DFT results

Within r2SCAN+D3(BJ), Sn₂HfSe₆ in No. 12 (remark: without LO-TO splitting) is found to have a highest zone-center phonon of 243 cm⁻¹.
Cu₂Y₂Te in No. 187 was studied in MACE-MPA-0 (machine-learned potential), where its formation energy equals -0.71 eV per atom.
Within r2SCAN, InScAl2Sb4 in I-4 (on the lattice of InGaAl2Sb4) (remark: without LO-TO splitting) is found to have a highest zone-center phonon of 327 cm⁻¹.
HgNO₂ in No. 14 (at 6 GPa) was studied in r2SCAN+D3(BJ), where its volume equals 13.0 Å³ per atom.
Within HSE06, BeZnGeSiAs4 in I-4 is found to have a lowest optical phonon at the zone centre (negative if imaginary) of 98.70 cm⁻¹.
gamma-InSe (-1% biaxial strain in the (0001) plane) was studied in BEEF-vdW, where its volume equals 32.6 Å³ per atom.
Within SevenNet-l3i5 (machine-learned potential), NiLaCa in No. 63 (remark: without LO-TO splitting) is found to have a highest zone-center phonon of 146 cm⁻¹.
Within M06-SX, MgZnSi2As4 in Pc is found to have a calculated band gap of 1.95 eV.
LiYPdGe in F-43m was studied in SevenNet-0 (machine-learned potential), where its bulk modulus equals 85 GPa.
Within MS2, Al₃InSe₄ in No. 186 (on the lattice of InAl3Te4) is found to have a calculated smallest direct gap of 1.026 eV.
Within PBEsol, AgPtZr in No. 107 (on the lattice of TiPtAg) is found to have a lowest optical phonon at the zone centre (negative if imaginary) of 159.3 cm⁻¹.
CuNiZrSi₂ in No. 119 (+1.2% uniaxial strain along [100]) was studied in LDA, where its density of states within about 0.2 eV of the Fermi level equals 0.282 states/eV per atom, its energy relative to the unstrained cell equals 1.202 meV/atom and its uniaxial stress, positive in tension equals 2.484 GPa.
Within r2SCAN, Na₂RbF₃ in No. 71 is found to have a volume of 16.0 Å³ per atom.
Al₄CuCoTa₄ in No. 38 was studied in r2SCAN+rVV10 (remark: doubtful: it includes the strain energy of another functional's geometry), where its formation energy equals -0.26 eV per atom.
InAl₂Co₆Zr₃ in No. 71 was studied in HSE06, where its magnetic moment equals 0.75 μB per atom.
Within r2SCAN, BiAu in No. 63 is found to have a volume of 26.4 Å³ per atom.
Ag₂SiTe₃ in No. 44 was studied in r2SCAN (remark: without LO-TO splitting), where its highest zone-center phonon equals 359 cm⁻¹.
Sc₂La₄O₉ in No. 156 (on the lattice of La4Y2O9) was studied in r2SCAN, where its calculated band gap equals 3.35 eV.
Within SevenNet-l3i5 (machine-learned potential), Al₂ZnCu₅ in No. 65 (remark: doubtful: it relaxed to a cell whose proportions differ from the given one's by over 8%) is found to have a shear modulus (Hill average) of 28.77 GPa, a Young's modulus (Hill average) of 80.16 GPa, a Poisson's ratio (Hill average) of 0.393, a longitudinal speed of sound in a polycrystal of 4.802 km/s, a transverse speed of sound in a polycrystal of 2.015 km/s and an elastic Debye temperature of 290.0 K.
Ca2PdSn3 in Cm was studied in r2SCAN, where its electron-phonon coupling constant λ equals 0.433 and its electrons' mean free path at 300 K equals 5.935 nm.
Within r2SCAN+D3(BJ), hexagonal CdS (+3% uniaxial strain along [0001], other dimensions held) is found to have an energy relative to the unstrained cell of 6.376 meV/atom and a uniaxial stress, positive in tension of 2.808 GPa.
Within PBEsol, In₅P₄Sb in No. 82 is found to have a bulk modulus of 61 GPa.
Within LDA, β-BeO (-2% uniaxial strain along [110]) is found to have an energy relative to the unstrained cell of 3.244 meV/atom and a uniaxial stress, positive in tension of -7.021 GPa.
ZnCs₂Cl₄ in No. 139 was studied in PET-OMat-S (machine-learned potential), where its lowest optical phonon at the zone centre (negative if imaginary) equals -79.90 cm⁻¹.